Calculated properties

r²SCAN+rVV10 run on hydroxylated alpha-phase Al2O3 (0001) with 15.3 × 10¹⁴ bridging OH groups per cm², surface O atom (bonded to 2 Al, and to Ga of the adsorbate; level with the adsorbate-free surface's top heavy atom; one of 2 alike) beside the adsorbed product of the step O-H* + O-GaMe2* → (O)2GaMe* + CH4 (earlier: GaMe3 binds at O-H and loses Me as CH4), surface coverage 0.73 nm⁻² (remark: the product may have lower forms) finished: shortest bond length O-Al = 1.78 Å, longest bond length O-Al = 1.88 Å, bond length O-Ga (to the adsorbate) = 1.80 Å